We ran r2SCAN on orthorhombic Sr2ZnRuO5 (Cmc21, orthorhombic) and found that its Zn–O nearest-neighbor distance is 1.88 angstrom, its Ru–O nearest-neighbor distance is 1.91 angstrom and its Sr–O nearest-neighbor distance is 2.46 angstrom.